Computed values

formula & symmetry & method & compression modulus [GPa] \\
\hline
Cs2Bi4Se7 & P21/m & r2SCAN & 28 \\
InAsSe & C2/m, #12 & r²SCAN+rVV10 & 31 \\